DFT results

r2SCAN meta-GGA predicts that an H atom (neighbours Ga at 1.66 Å (which has 3 O), In at 1.98 Å (3 O); nearest O at 2.77 and 2.80 Å) at an O vacancy holding one H (charge 0; as H on metal; the missing O was bonded to 2 In and 1 Ga; nearest metals Ga at 1.8 Å, In at 2.0 Å, In at 3.0 Å, Zn at 3.1 Å and In at 3.8 Å) in low-density a-InGaZnO4 (ρ = 4.75 g/cm³) (remark: not checked against measurements; a learned potential made the glass; this form is never the stable one in HSE06) has a one-third of the trace of the ¹H hyperfine tensor of 4.7 MHz, a weakest principal hyperfine coupling to the hydrogen-1 nucleus of 3.0 MHz, a principal value of A(¹H) with the second-largest magnitude of 3.1 MHz and a largest-magnitude eigenvalue of the ¹H hyperfine matrix of 8.0 MHz.